DFT results

- Hf-Fe-Bi compound Hf₄FeBi₂ [I4/mcm]: DFT (r2SCAN) closest Fe–Fe contact distance 2.60 Å, Hf–Fe nearest-neighbor distance 2.68 Å, Hf–Bi nearest-neighbor distance 3.04 Å
- La₂AuZnSi₂ (lanthanum gold zinc silicide) [P-6m2]: DFT (r2SCAN) Au–Si nearest-neighbor distance 2.47 Å, Zn–Si nearest-neighbor distance 2.47 Å, La–Au nearest-neighbor distance 3.28 Å
- Sn(OH)Cl₃·3H₂O [P2₁/c]: r2SCAN+rVV10 O–H nearest-neighbor distance 0.97 Å, Sn–O nearest-neighbor distance 2.07 Å, H–Cl nearest-neighbor distance 2.24 Å, Sn–Cl nearest-neighbor distance 2.36 Å
- C₁₂H₁₃BrO₂ [C2]: r2SCAN+rVV10 C–H nearest-neighbor distance 1.08 Å, C–O nearest-neighbor distance 1.21 Å, closest C–C contact distance 1.39 Å, C–Br nearest-neighbor distance 1.91 Å
- Ce₂Th₂Te₇ (cerium thorium telluride) [Cm]: r2SCAN+rVV10 Ce–Te nearest-neighbor distance 3.13 Å, Th–Te nearest-neighbor distance 3.13 Å
- MnZn₄Po₅ [I-4]: r2SCAN+rVV10 Zn–Po nearest-neighbor distance 2.72 Å, Mn–Po nearest-neighbor distance 2.80 Å
- SrCaAu2 [Amm2]: DFT (r2SCAN) closest Au–Au contact distance 2.92 Å, Sr–Au nearest-neighbor distance 3.16 Å, Ca–Au nearest-neighbor distance 3.18 Å
- Cs₄RuO₄ (cesium ruthenium oxide) [C2/m]: r2SCAN+rVV10 Ru–O nearest-neighbor distance 1.89 Å, Cs–O nearest-neighbor distance 2.87 Å
- Sr2Ir3CuSn4 [P-4m2]: DFT (r2SCAN) Ir–Sn nearest-neighbor distance 2.63 Å, Cu–Sn nearest-neighbor distance 2.64 Å, Sr–Ir nearest-neighbor distance 3.48 Å
- RbSc₅S₈ (rubidium scandium sulfide) [C2/m]: DFT (r2SCAN) Sc–S nearest-neighbor distance 2.50 Å, Rb–S nearest-neighbor distance 3.50 Å
- Ca-Ni-In compound Ca₃Ni₇In₂ [R-3m]: DFT (r2SCAN) closest Ni–Ni contact distance 2.43 Å, Ni–In nearest-neighbor distance 2.59 Å, Ca–Ni nearest-neighbor distance 2.95 Å, Ca–In nearest-neighbor distance 3.06 Å
- BiOSe [I4/mmm]: DFT (r2SCAN) closest Se–Se contact distance 2.35 Å, Bi–O nearest-neighbor distance 2.36 Å